Calculated properties

Formula & Case & Method & Remark & Stable charge with the Fermi level at the VBM of amorphous InGaZn4O7 [e] & Stable charge with the Fermi level at the CBM of amorphous InGaZn4O7 [e] \\
\hline
Hf-site In near the a-HfO$_2$/a-InGaZn$_4$O$_7$ interface & within a-HfO$_2$, 2.6 Å beyond interface 1, first shell of 7 O & HISS & one site in one model; shallow levels aren't counted; includes a wider rearrangement of the stack & 1 & -1 \\